{"compound": "MgZnO₂", "space_group": "P3m1, trigonal", "method": "PBEsol", "energy relative to the Cm phase [meV/atom]": -1.65}